Computed values

Formula & Symmetry & Case & Method & Remark & Result \\
\hline
hydroxylated anatase TiO$_{2}$ (001) facet with 4.7 singly coordinated OH groups per nm² & - & Ti atom (in C6H18N3Ti; bonded to 3 N, and to O of the surface) of the adsorbed product of the step O-H* + Ti(NMe2)4 → O-Ti(NMe2)3* + HNMe2, coverage 0.78 × 10¹⁴ cm⁻² & r²SCAN ΔSCF on r²SCAN+rVV10 geometries & its lab check passed, but had no case like this; the real surface's full reconstruction is left out; the product may have lower forms; less sure for a transition metal in a compound & Ti 2p3/2 chemical shift referenced to the substrate's own Ti 2p3/2 line -2.49 eV; initial-state component of the Ti 2p3/2 binding energy shift with respect to the substrate line -2.75 eV; final-state component of the Ti 2p3/2 CLS (referenced to the substrate line) 0.26 eV \\
Mg at the Σ3(112)[1$\bar{1}$0] symmetric tilt GB in fcc Al & - & on Al sites, solute coverage 2.56 atoms/nm² & PBEsol + Landauer transport & the same calculation in r2SCAN missed its lab check on pure metals' clean boundaries; the solute changed the boundary's structure; may not be converged & solute contribution to the specific grain boundary resistance 0.016 fΩ m²; specific resistance 0.312 fΩ m²; average electron reflection coefficient 31.8 %; ballistic Landauer conductance per unit area 1.020 ×10¹⁵ S/m² \\
Ru(0001), with a quarter layer of O in hcp hollows (2×2) & - & Cl atom (in Cl3OW; bonded to W) of reacted WOCl4 (split into Cl3OW (on O and Ru) and Cl (on Ru)), coverage 0.99 per nm² & r²SCAN ΔSCF on r²SCAN+rVV10 geometries & its lab check passed, but had no case like this; other products may be lower & Cl 2p3/2 core-level binding energy (CLBE, Fermi-level reference, aligned to one measured peak) 197.83 eV \\
amorphous In$_{2}$O$_{3}$ & - & O atom (bonded to 3 In; 2.70 Å from the defect) at interstitial H (charge -1; as H on metal; nearest metals In at 1.8 Å, In at 2.2 Å, In at 2.8 Å, In at 3.4 Å and In at 3.5 Å) & HSE06 on r²SCAN geometries & such values missed their lab check; a learned potential made the glass; usually not the lowest form at this charge & ¹⁷O quadrupole coupling constant (C_Q) 4.17 MHz \\
amorphous InGaZnO$_{4}$ & - & O atom (bonded to 2 In and 2 Zn; 2.60 Å from the defect) at interstitial H (charge -1; as a hydroxyl; nearest metals Ga at 2.3 Å, In at 2.8 Å, In at 2.9 Å, In at 3.2 Å and In at 3.3 Å) & DFT-r2SCAN & not checked against measurements; a learned potential made the glass; it may ionize in a larger cell; metals trap two of the electrons, and in HSE06 such forms are almost never as stable as charge +1; without the cell's charged background, about 0.2 eV higher per unit of positive charge; with the core hole its sign may differ & O 1s binding energy shift without final-state effects, relative to the O average in the defect-free film -0.21 eV; ΔE$_{B}$(O 1s, initial state) with respect to the same site in the defect-free cell -0.61 eV \\
gaseous SnCp⁻ & - & rearranged, anion of: (cyclopentadienyl)tin & ωB97M-V//ωB97X-D3(BJ) & - & GS spin multiplicity 3 \\
non-crystalline Si$_{3}$N$_{4}$ with 4.3 surface NH$_{2}$ and 4.3 surface NH per square nanometer & - & reaction N-H* + Ru(C6H6)(chd) → N-Ru(chd)(C6H6·H)* (Ru(C6H6)(chd) = (benzene)(1,3-cyclohexadiene)ruthenium), lateral cell area: 1.16 nm² & r²SCAN+rVV10 & not checked against measurements; its edge-sharing tetrahedra may be unusually reactive; one patch of a glass that a learned potential made; the slab has a lower form & annealed-surface reaction energy, separated reactants to adsorbed products 0.60 eV \\
ZrN & Fm$\bar{3}$m & freestanding [100]-oriented nanowire, 0.63 nm in diameter,, 12 atoms per unit cell, composition Zr$_{6}$N$_{6}$ & PBEsol + non-self-consistent spin-orbit coupling on rescaled r²SCAN geometries & - & electronic density of states at the Fermi energy, N(E$_{F}$) 0.375 states/(eV atom) \\
rutile TiO$_{2}$ with 1 Ti replaced by Pb and 2 interstitial hydrogen in a supercell of 8 formula units & - & stress-free Cm structure, most stable atomic arrangement found, ideal rutile cell setting (a ≤ b) & PBEsol on r²SCAN+rVV10 geometries & not checked against measurements & mean Ti Born charge Z* parallel to a 5.28 e; site-averaged b-axis Born effective charge of titanium 5.65 e; average Born effective charge of Ti along the c axis 6.20 e; mean Pb Born charge Z* parallel to a 3.09 e; site-averaged b-axis Born effective charge of lead 3.52 e; average Born effective charge of Pb along the c axis 4.15 e \\
an extra Li atom in amorphous SiOₓ with x = 1.5 & - & charge +1, Fermi level at mid-gap, mean over cells' lowest sites & HSE06 on r²SCAN geometries & not checked against measurements; the glass is a bond-switching model & solution energy relative to an isolated Li atom -2.57 eV \\
wurtzite BeO & P63mc & - & DFT-r2SCAN & - & upper edge of the phonon spectrum (224-site supercell, LO-TO splitting neglected) 1090 cm^-1 \\
Mo (110), bare & - & inhibitor layer of trichloro(propyl)silane (bound by Si(nPr)Cl3 → SiC3H7* + 3 Cl*), lateral cell area: 1.54 nm² & optB88-vdW//r²SCAN+rVV10 & r2SCAN+rVV10 missed its lab check on layers' densities and losses; the first product reacted further & coverage-dependent reaction energy per added molecule (0 to 0.7 molecules per nm²) -5.54 eV; coverage-dependent reaction energy per added molecule (0.7 to 1.3 molecules per nm²) -5.29 eV; coverage-dependent reaction energy per added molecule (1.3 to 2 molecules per nm²) -4.14 eV \\
amorphous Ta2O5 with 4.7 OH per nm² & - & tetrakis(dimethylamido)hafnium adsorbed on a full inhibitor layer of ethanol (bound by EtOH + OH* → C2H5O* + H2O; 4.7 per nm²), less one molecule per cell,, 1.27 nm² cell & transition-state theory on ωB97M-V//r²SCAN+rVV10 & not checked against measurements; one patch of a glass that a learned potential made; the slab has a lower form; with estimated vibrations & molecular desorption activation energy from the local Arrhenius slope at 250 °C 1.96 eV; decadic logarithm of the molecular desorption rate constant in s⁻¹ at 150 °C 0.4; decadic logarithm of the molecular desorption rate constant in s⁻¹ at 250 °C 4.8; decadic logarithm of the molecular desorption rate constant in s⁻¹ at 350 °C 7.9 \\
a-SiO$_{2}$ & - & reaction Si-O + HF → Si-F + H-O of one molecule with one Si-O bond, once the molecule has reacted with one 1.62 Å bond between the attacked Si (bonded to 4 O) and the leaving O (bonded to 2 Si, bond angle 128°), selected for its low transition state & r²SCAN+rVV10 & a learned potential made the glass & distance between the attacked Si and the leaving O 3.72 Å; Si···F separation of the attacked centre and the guest molecule's F 1.59 Å; distance d(F–H) between the molecule's F and the H being transferred 1.69 Å; leaving O–transferred H separation 0.96 Å \\
N dopant at the O site of amorphous Ga-Zn-O with cation ratio Ga:Zn = 1:5 & - & parent site O, CN = 4: Ga 1.87 Å, Zn 2.02 Å, Zn 2.03 Å, Zn 2.12 Å, Fermi level: CBM, references: ½N$_{2}$, ½O$_{2}$ & DFT-HSE06 & a learned potential made the glass; not checked against measurements, and a related check on crystals missed; a single hole may be bound too weakly; one site in one model & defect formation energy, q = 0 4.77 eV \\
CF$_{2}$ on amorphous HfO$_{2}$ bearing 6.7 nm⁻² F & - & non-dissociative adsorption, θ = 0.84 nm⁻² & r²SCAN+rVV10 & one small patch, and a learned potential made the glass; the surface is metastable, as it has a lower form; at best metastable, as a reacted form is lower in r2SCAN+rVV10; a bond of the surface opens & shortest C_ads–Hf_surf bond distance 2.29 Å; shortest C_ads–O_surf bond distance 1.42 Å; largest change in C-F bond length on adsorption 0.082 Å \\
rutile SnO$_{2}$ & - & complex of a Nb-for-Sn substitution and an In-for-Sn substitution, charge 0, atom: In with 6 O at 2.10 to 2.25 Å, part of the defect & r²SCAN ΔSCF & such values missed their lab check, which had only other elements & In 3d core-level binding energy shift relative to substitutional In on the Sn site in charge state -1 0.79 eV; initial-state contribution to the In 3d core-level shift relative to substitutional In on the Sn site in charge state -1 0.82 eV; final-state component of the In 3d CLS (vs. In_Sn with q = -1) -0.03 eV \\
LuAgPb & P$\bar{6}$2m & crystal structure from r2SCAN & PBEsol + Boltzmann transport with a constant relaxation time & the same calculation in r2SCAN missed its lab check on Hall coefficients for a constant mean free path; so anisotropic that a polycrystal's value can lie far from the mean & initial slope dρ_H/dB of the ordinary Hall resistivity for B ∥ a at 295 K (negative if electron-like) -21.0 ×10⁻¹⁰ m³/C; normal Hall coefficient at 295 K in a weak magnetic field parallel to c (negative for n-type conduction) 175 ×10⁻¹⁰ m³/C; direction-averaged ordinary low-field Hall coefficient R$_{H}$ at 295 K (negative for electrons) 44.3 ×10⁻¹⁰ m³/C \\
cleavage of hydrogen from surface-bound SiH$_{3}$I, with SiH$_{2}$I and H both staying adsorbed, on Mo$_{3}$Si(110) terminated by silicon & - & - & harmonic transition-state theory on optB88-vdW//rev-vdW-DF2 & the same calculation in rev-vdW-DF2 missed its lab check on barriers; it probably has a faster way to split & log₁₀ of the forward rate constant k$_{f}$ (s⁻¹) at 200 °C 11.1; log₁₀ of the forward rate constant k$_{f}$ (s⁻¹) at 300 °C 11.6; log₁₀ of the forward rate constant k$_{f}$ (s⁻¹) at 400 °C 12.0; common logarithm of the reaction probability per molecule striking the surface from the gas at 300 °C 0.0 \\
initially bare Pt(111), after adsorbing 30.0 H per nm² & - & 0.80 nm² cell & rev-vdW-DF2//r²SCAN+rVV10 & a rebuilt layer, which a real surface needn't reach; r2SCAN+rVV10 missed its lab check on level shifts; r2SCAN+rVV10's magnetism here may be an artefact & vacuum level relative to the Fermi level 5.11 eV; work function change upon surface modification -0.82 eV \\
amorphous In-Ga-Zn-O (In:Ga:Zn = 5:1:3) & - & In atom (bonded to 5 O; 2.60 Å from the defect) at interstitial H (charge +1; as a hydroxyl; nearest metals In at 2.6 Å, Zn at 2.6 Å, In at 2.6 Å, In at 2.6 Å and In at 2.7 Å) & HSE06 on r²SCAN geometries & such values missed their lab check, which had only other elements; a learned potential made the glass & ¹¹⁵In quadrupolar coupling constant C_Q -189 MHz \\
otherwise H-passivated Si(001)-(2×1) surface & - & band of the bend of SiH bonded to Cl and two Si (mixed with the wag of SiH2 bonded to two Si; the lower in wavenumber of 2 such; one mode per cell) at the reacting site before the step Cl* + H* → HCl(g) (with both atoms from the first of two neighbouring top atoms that aren't dimerised (SiH-Cl and SiH-H); each site atom also has an outer H), lateral cell size 2.4 nm² & DFT-PBEsol & not checked against measurements & IR intensity per cell with the field normal to the surface 0.0 km/mol \\
CH$_{2}$CHCHC(ads) → CHCHCHC(ads) + H(ads) on RhAl(110) with mixed Al/Rh termination & - & - & RPBE//rev-vdW-DF2 & - & transition-state energy relative to the adsorbed reactant 0.72 eV \\
bond scission of adsorbed CHCHCHCHC that gives CCHCHCHC* and H* on rhodium (111) & - & - & harmonic transition-state theory on rev-vdW-DF2 & this method missed its lab check on barriers & log₁₀ of the forward rate constant k$_{f}$ (s⁻¹) at 200 °C 10.6; log₁₀ of the forward rate constant k$_{f}$ (s⁻¹) at 300 °C 11.1; log₁₀ of the forward rate constant k$_{f}$ (s⁻¹) at 400 °C 11.6; lg(k$_{rev}$/s⁻¹) at 300 °C, site-normalised, unit coverages 7.6 \\
GaN & P63mc & Si on N's site at the inversion domain boundary of the type IDB* on (10-10), charge -1 & HSE06 on r²SCAN geometries & not checked against measurements & segregation energy at the site closest to the fault plane (negative = bound) 0.280 eV; E$_{seg}$ at the most stable site near the fault, negative for binding -0.013 eV \\
TiSi$_{2}$ & Fddd & C54-type cell with c > a > b, one-dimensional strain along the normal to (001), lateral dimensions kept constant & DFT-PBEsol & - & true stress at 1.2% elongation 4.98 GPa; true stress at 3% elongation 11.4 GPa; true stress at 6% elongation 19.4 GPa; true stress at 9% elongation 25.1 GPa \\
regular Ga-O bond near the interface of Al2O3 on GaN(0001) & - & 0.1 Å into the amorphous Al2O3 from interface 1, the Ga face, (0001), of GaN against Al2O3, total charge 0, reaction: Ga-O + H2 → Ga-H + H-O & RPBE + transition-state theory with a kT/h prefactor & one path at one site in one model; not checked against measurements & base-10 logarithm of the zero-point-corrected forward rate in s⁻¹ at 125 °C 2.0; base-10 logarithm of the zero-point-corrected forward rate in s⁻¹ at 400 °C 6.7 \\
single chromium adatom on suspended monolayer HfS$_{2}$ (1T polytype) without defects & - & - & RPBE on r²SCAN+rVV10 geometries & not checked against measurements; may not be converged; assumes that the spin changes freely & through-sheet diffusion barrier from where the atom lands 2.85 eV \\
Si$_{0.5}$Ge$_{0.5}$(100)(2×1) at 1 ML Cl coverage (one Cl on each dimer atom) & - & reaction GeH4 → GeH3* + H*, at a gas pressure of 10 Pa, in a 1.22 nm² simulation cell & transition-state theory on ωB97M-V//r²SCAN+rVV10 & r2SCAN+rVV10 missed its lab check on sticking probabilities; one random arrangement of the alloy; the product can fall back, so it assumes a further step that takes 1 s; with estimated vibrations & log10(r$_{net}$ / s⁻¹) per site at 150 °C, competing reactions neglected -21.0; log10(r$_{net}$ / s⁻¹) per site at 250 °C, competing reactions neglected -16.6; log10(r$_{net}$ / s⁻¹) per site at 350 °C, competing reactions neglected -14.2; log10(r$_{net}$ / s⁻¹) per site at 450 °C, competing reactions neglected -13.7 \\
cleavage of the PCl$_{2}$–O bond in gas-phase POCl$_{2}$ & - & - & PBE0-D3(BJ)//ωB97X-D3(BJ) & not checked against measurements & D_0 4.77 eV \\
AlN & P6$_{3}$mc & I$_{1}$ stacking fault on (0001), p-type, carrier concentration 2×10²⁰ cm⁻³ & HSE06 on r²SCAN geometries & not checked against measurements & planar fault energy 115 mJ/m² \\
CH$_{3}$I adsorbate on the Al/Ni-terminated NiAl(110) facet & - & - & optB88-vdW//rev-vdW-DF2 & the same calculation in rev-vdW-DF2 missed its lab check & chemisorption or physisorption energy (negative if bound) -0.50 eV; formation energy referenced to gas-phase CH$_{4}$, HI and H$_{2}$ 0.13 eV \\